Calculated properties

1. free pair of neutral lithium and fluorine atoms, head-on impact, CM-frame energies, lowest electronic state obtained: scalar-relativistic CCSD(T) (remark: not checked against measurements) distance of closest approach at 1 eV 1.026 Å, distance of closest approach at 3 eV 0.984 Å, distance of closest approach at 10 eV 0.881 Å, distance of closest approach at 30 eV 0.720 Å, distance of closest approach at 100 eV 0.4594 Å, distance of closest approach at 300 eV 0.2936 Å